Simulation summary

CaHf3N4 (P63/mmc), neutral N self-interstitial, 48-atom simulation cell, with respect to the elemental phases / r2SCAN / defect formation energy: 2.32 eV
CaPt2ZnSi (P4/nmm), neutral Pt-on-Si antisite, 30-atom simulation cell, with respect to the elemental phases / SOGGA (remark: doubtful: it includes the strain energy of another functional's geometry) / defect formation energy: 1.64 eV
Mn3Co2Pt2Ni5 (Pm), neutral Co-on-Mn antisite (next to 4 Co, 4 Ni and 4 Pt), 24-atom simulation cell, with respect to the elemental phases / PBEsol / defect formation energy: 0.32 eV
Ra2ZnBi2 (C2/c), neutral Bi vacancy, 30-atom cell, from the pure elements / PBEsol / defect formation energy: 2.28 eV
Mg3Zr4 (P63/m), neutral Mg vacancy, supercell of 28 atoms, under zirconium-rich conditions / optB88-vdW (remark: doubtful: it includes the strain energy of another functional's geometry) / defect formation energy: 1.72 eV
Ti4WIn3 (P4/mmm), neutral W-on-Ti antisite (12-fold site), 32-atom simulation cell, with respect to the elemental phases / PBEsol / defect formation energy: 2.14 eV
Sn3Si5 (Pm), neutral O in an interstitial position, supercell of 32 atoms, under tin-rich conditions / HSE06 (remark: doubtful: it includes the strain energy of another functional's geometry) / defect formation energy: -2.84 eV
TaW5 (C2/m), neutral W vacancy (site 3 of 3), 36-atom cell, Ta-rich / PET-MAD-S 1.6 (machine-learned potential) / defect formation energy: 3.08 eV
Zr4Mo4CN7 (Pm), neutral N interstitial, 32-atom cell, from the pure elements / r2SCAN+rVV10 / defect formation energy: 0.30 eV
Hf3Ta4C7 (C2/m), neutral Ta vacancy (site 2 of 2), 42-atom simulation cell, with respect to the elemental phases / r2SCAN+SOC (remark: doubtful: it includes the strain energy of another functional's geometry) / defect formation energy: 4.25 eV
Sn2Si2CGe3 (Cmm2), neutral Ge vacancy (next to 3 Si and 1 Sn), 32-atom simulation cell, with respect to the elemental phases / LDA / defect formation energy: 2.87 eV
ZrCuSn (P31m), neutral Cu-on-Zr antisite, 27-atom simulation cell, with respect to the elemental phases / r2SCAN / defect formation energy: 1.48 eV
La2Rh3AuGa4 (P-4m2), neutral O in an interstitial position, 30-atom simulation cell, with respect to the elemental phases / optB88-vdW (remark: doubtful: it includes the strain energy of another functional's geometry) / defect formation energy: -3.18 eV
Y3FeAl3Sn2 (P-62m), neutral Fe-on-Sn antisite, 27-atom simulation cell, with respect to the elemental phases / PBEsol / defect formation energy: 2.66 eV
RhNi (I41/amd), neutral H in an interstitial position, supercell of 36 atoms, under rhodium-rich conditions / PBEsol / defect formation energy: 0.02 eV
Au4In3SnSb4 (Cm), neutral In vacancy (next to 4 Au, 3 Sb and 3 Sn), 36-atom simulation cell, with respect to the elemental phases / BEEF-vdW (remark: doubtful: it includes the strain energy of another functional's geometry) / defect formation energy: -0.24 eV
Hf3Ti3Ge2Si (P31m), neutral Hf-on-Ti antisite, 27-atom cell, from the pure elements / HSE06 (remark: doubtful: it includes the strain energy of another functional's geometry) / defect formation energy: 0.44 eV
Be2Zn4SSe5 (P3m1), neutral S-on-Se antisite (site 5 of 5), 48-atom simulation cell, with respect to the elemental phases / PBEsol / defect formation energy: -0.22 eV
HfTeHI (R3m), neutral I-on-Te antisite, 28-atom simulation cell, with respect to the elemental phases / rVV10 / defect formation energy: 0.36 eV
TiRuCoGe (F-43m), neutral Co vacancy, 32-atom simulation cell, with respect to the elemental phases / BEEF-vdW (remark: doubtful: it includes the strain energy of another functional's geometry) / defect formation energy: 0.26 eV
La2CoPdC (P4/mmm), neutral Pd-on-Co antisite, 30-atom cell, from the pure elements / HSE06 (remark: doubtful: it includes the strain energy of another functional's geometry) / defect formation energy: -1.14 eV
TaRhCu2 (I-4m2), neutral Cu vacancy (site 1 of 2), 36-atom simulation cell, with respect to the elemental phases / HSE06 (remark: doubtful: it includes the strain energy of another functional's geometry) / defect formation energy: 0.78 eV
Y3Au2Al (P4/mmm), neutral Al vacancy, 24-atom simulation cell, with respect to the elemental phases / HSE06 (remark: doubtful: it includes the strain energy of another functional's geometry) / defect formation energy: 1.49 eV
LaPdAgSn2 (P4/nmm), neutral Sn vacancy (4-fold site), 30-atom simulation cell, with respect to the elemental phases / HSE06 (remark: doubtful: it includes the strain energy of another functional's geometry) / defect formation energy: 1.93 eV
MoCrC2 (P-3m1), neutral C vacancy (site 1 of 2), 32-atom simulation cell, with respect to the elemental phases / r2SCAN / defect formation energy: 0.87 eV
Sr2Fe2OSe2F2 (I4/mmm), neutral Fe vacancy, 36-atom simulation cell, with respect to the elemental phases / HSE06 (remark: doubtful: it includes the strain energy of another functional's geometry) / defect formation energy: 2.22 eV
Pb2CdTe3 (Immm), neutral Cd vacancy, 30-atom simulation cell, with respect to the elemental phases / r2SCAN+rVV10 (remark: doubtful: it includes the strain energy of another functional's geometry) / defect formation energy: 1.81 eV
In4Ga4As3Sb5 (P1), neutral Ga vacancy (site 2 of 4), 32-atom simulation cell, with respect to the elemental phases / PBEsol (remark: doubtful) / defect formation energy: 2.16 eV
MgY2Ni (P4/mmm), neutral Mg-on-Ni antisite, 32-atom simulation cell, with respect to the elemental phases / PET-OMat-S (machine-learned potential) / defect formation energy: 0.97 eV
Pd3SbO8 (R-3m), neutral O interstitial, 24-atom cell, from the pure elements / r2SCAN / defect formation energy: 1.42 eV
BaInVF6 (P3m1), neutral He in an interstitial position, 27-atom simulation cell, with respect to the elemental phases / HSE06 (remark: doubtful: it includes the strain energy of another functional's geometry) / defect formation energy: 0.82 eV
Sn3Ge2SiN8 (Cm), neutral Ge-on-Sn antisite (4-fold site), 28-atom simulation cell, with respect to the elemental phases / HSE06 (remark: doubtful: it includes the strain energy of another functional's geometry) / defect formation energy: -0.21 eV